First-principles data

SiS2 [P42/nmc] was studied in PET-MAD-S 1.6 (machine-learned potential) (remark: doubtful: it includes the strain energy of another functional's geometry), where its relative energy vs. the I-42d polymorph equals 39.21 meV/atom.